{"compound": "rhombohedral LaCuO3", "system": "substitutional sodium on the lanthanum site (Na_La), 1 in 8", "method": "PBEsol", "electronic density of states near the Fermi level (within about 0.4 eV) [states/eV per atom]": 0.283}